Calculations on a free-standing (100) nanofilm (thickness 0.63 nm) of molybdenum [Im-3m] (4 atomic planes, ordered array of 10.1 F adatoms per nm² on the upper surface, at 300 K, current flow in the [011] direction) with PBEsol on rescaled r2SCAN geometries (remark: not checked against measurements; for the clean film: functionals differ widely on its moments) yield a ballistic conductance ratio G/G_clean (same crystallographic direction) of 0.637.